- surface reaction TiCl$_{4}$* → TiCl$_{3}$* + Cl* on aluminum-terminated Al$_{3}$Ti(110) precovered with 3.6 CH$_{3}$CH(CH$_{2}$)CH$_{3}$/nm², supercell area of 1.4 nm²: RPBE//rev-vdW-DF2 (remark: the layer rearranges into a higher form than its reference, and a lower one may exist; getting through the layer probably has a higher barrier; it binds differently on the clean surface) energy of the transition state less that on the clean surface, both relative to the gas 3.41 eV
- Os$_{2}$Al$_{3}$ (I4/mmm), freestanding NW (wire axis ∥ [110], D = 0.77 nm), 15 atoms per unit cell, composition Al$_{9}$Os$_{6}$: r²SCAN (remark: magnetic here, unlike the bulk, perhaps spuriously; another spin state competes) density of states at the Fermi level 0.547 states/(eV atom)
- β-phase ZrF$_{4}$(100) with a single added ZrF$_{4}$ unit, ligand transfer F* + HBr → Br* + HF, which hands Br to the added Zr atom (originally bonded to 6 F), 1.54 nm² supercell: r2SCAN+rVV10 (remark: not checked against measurements) energy of the most strongly bound state found (relative to the separated reactants) -0.64 eV, reaction energy (from the most strongly bound state found to the separated products) 0.91 eV
- CH$_{3}$O on the dmpd-covered Ru(10-15) surface (1.2 dmpd nm⁻²), 1.69 nm² cell, dmpd: 2,4-dimethylpentadienyl: r2SCAN+rVV10//rev-vdW-DF2 (remark: the same calculation in rev-vdW-DF2 missed its lab check on clean surfaces) formation energy (against CH4(g), H2O(g) and H2(g)) 0.08 eV
- β-Si$_{3}$N$_{4}$, P$_{\mathrm{Si}}$–Hf$_{\mathrm{Si}}$, in the q = -3 charge state: r²SCAN Bader charge of N (one atom 4.0 Å from the defect's centre) -2.30 e, Bader charge of Si (one atom 4.7 Å from the defect's centre) 3.08 e
- N on O's site with added H near the interface of amorphous SiO2 on amorphous InGaZnO4, 6.5 Å into the amorphous InGaZnO4 from interface 1: HSE06 (remark: one site in one model; the passivant doesn't stay bonded at the defect; this method missed its lab check) isotropic N-14 hyperfine coupling of the atom with the most spin (charge state +3) 35.9 MHz
- single Cr atom adsorbed on suspended single-layer black phosphorus: rev-vdW-DF2 (remark: the same atoms are lower as another defect; such values missed their lab check) transition level above valence band (+1/0) 0.24 eV, transition level below conduction band (+1/0) 0.54 eV, transition level relative to the vacuum level (+1/0) -4.92 eV
- 3-atom manganese nucleus on the surface of monolayer WS$_{2}$, most stable configuration found, no reaction with the surface: rev-vdW-DF2 (remark: the same calculation in r2SCAN+rVV10 missed its lab check; its magnetic state differs between methods) binding energy per atom against isolated adatoms (positive if bound) 0.84 eV
- α-cristobalite SiO2(101) with 4.9 single silanols per nm², band of the Si-O stretch of OH bonded to Si (mixed with the bend of OH bonded to Si; motion of the slab's own bonds; one mode per cell) at the reacting site after the step O-HfCl3* + H → O-HfCl2* + HCl (earlier: HfCl4 binds at O-H and loses Cl as HCl), 1.6 nm² cell: PBEsol (remark: not checked against measurements; the product may have lower forms; less sure, as it couples to atoms that were held) infrared intensity (per cell, field normal to the surface) 33 km/mol
- gas-phase dissociation SiCl2(NEt2) → SiCl2 + NEt2: CCSD(T)//ωB97X-D3(BJ) (remark: not checked against measurements) bond dissociation energy at 0 K 2.28 eV
- amorphous In-Ga-Zn oxide (In:Ga:Zn = 1:4:1), Ga atom (bonded to 4 O; 3.16 Å from the defect) at an O vacancy (charge +2; the missing O was bonded to 1 In, 1 Ga and 1 Zn; nearest metals Zn at 2.2 Å, In at 2.4 Å, Ga at 2.7 Å, Ga at 3.2 Å and Ga at 3.8 Å): r²SCAN (remark: not checked against measurements; a learned potential made the glass; without the cell's charged background, about 0.2 eV higher per unit of positive charge; with the core hole its sign may differ) initial-state Ga 1s binding-energy shift (relative to its element's mean in the defect-free film) -0.20 eV, initial-state Ga 1s binding-energy shift (relative to the same atom without the defect) 0.06 eV
- the reaction RhF6* → RhF5* + F* on Rh(111) precovered with 11.9 Al per nm², 1.01 nm² cell: rev-vdW-DF2 (remark: the search may have missed a lower arrangement of the layer; further bonds break past the saddle) Rh-F distance in the transition state (breaking bond) 2.30 Å, magnitude of the transition state's imaginary frequency (rigid slab) 36 cm-1, net Bader charge on the adsorbate in the transition state -2.73 e, zero-point correction to the forward barrier -0.01 eV
- amorphous InGaZnO_x (In/Ga/Zn molar ratio 10/1/1), In atom (neighbours O at 2.10, 2.16, 2.17 and 2.36 Å; H at 1.85 Å; nearest metal Zn at 2.96 Å; 1.85 Å from the defect) at an O vacancy with one H 3.6 Å away (charge -1; as H on metal; the missing O was bonded to 3 In and 1 Zn; the metals nearest to the vacant site are In at 1.7 Å, In at 2.0 Å, In at 2.3 Å, In at 3.5 Å and In at 3.9 Å): HSE06 on r2SCAN geometries (remark: such values missed their lab check, which had only other elements; a learned potential made the glass; it may ionize in a larger cell; metals trap two of the electrons, and in HSE06 such forms are almost never as stable as charge +1) quadrupole coupling C_Q of ¹¹⁵In -139 MHz, field-gradient asymmetry η 0.68
- gas-phase dissociative electron attachment e⁻ + La(NH2)(NEtMe)2 → La(NH2)(NEtMe) + NEtMe⁻: B2GP-PLYP-D3(BJ)//ωB97X-D3(BJ) (remark: not checked against measurements) thermochemical threshold energy at 0 K 2.93 eV
- pristine iridium (111) substrate, N atom (in C2H6N; bonded to 2 C, and to Ir of the surface) of the adsorbed product of the step Ta(NMe2)5 → Ta(NMe2)4* + NMe2*, θ = 0.98 nm⁻²: r2SCAN+rVV10 (remark: the product may have lower forms) bond length N-C 1.44 Å, bond length N-Ir (to the surface) 1.97 Å, height above the adsorbate-free surface's top heavy atom 2.1 Å
- Sb_Ti in a-Ru$_{50}$Ti$_{50}$, site average: PBEsol on r2SCAN geometries (remark: not checked against measurements; a learned potential made the glass; only 1 site gave a value; sites were chosen for an easy hop of the host's atom) binding energy to a neighbouring Ti vacancy (positive if they attract) 0.33 eV, barrier to hop into a neighbouring Ti vacancy 0.74 eV